Calculations on an F atom (bonded to Ga of the surface; accepting an H bond from O) of reacted HF (split into F (on Ga) and H2O (with OH from the slab, with no bond to the surface)) on hydroxylated β-Ga2O3(010) surface with 5.8 terminal and 5.8 bridging OH groups per nm² (adsorbed at a surface density of 0.73 × 10¹⁴ per cm²) with r2SCAN+rVV10 (remark: other products may be lower) yield a bond length F-Ga (to the surface) of 1.83 Å, a hydrogen-bond length from H to its acceptor (accepted from O) of 1.77 Å and a height above the adsorbate-free surface's top heavy atom of -0.4 Å.